hafnium zirconate (Pc, #7), tungsten incorporated on the hafnium sublattice paired with carbon incorporated on the oxygen sublattice, polar orthorhombic phase, Hf and Zr in alternate (001) planes, charge +1, spin 1/2, on the O site with 2 Hf and 1 Zr at a mean 2.11 Å, about C1 symmetry, nucleus: Zr with 6 O at 2.03 to 2.26 Å and 1 C at 2.36 Å, 2.36 Å from the atom with the most spin; hybrid DFT (HSE06) (remark: not checked against measurements; this charge is never the stable one); CQ(⁹¹Zr): -28.6 MHz; EFG asymmetry parameter η: 0.30
monoclinic zirconium(IV) oxide (P21/c, #14), tantalum incorporated on the zirconium sublattice paired with nitrogen incorporated on the oxygen sublattice, charge +1, spin 1/2, on the O site with 3 Zr at a mean 2.09 Å, about C1 symmetry, nucleus: Zr with 6 O at 2.06 to 2.25 Å and 1 N at 2.18 Å, 2.18 Å from the atom with the most spin; r2SCAN on HSE06 geometries (remark: not checked against measurements; this charge is never the stable one); CQ(⁹¹Zr): -24.5 MHz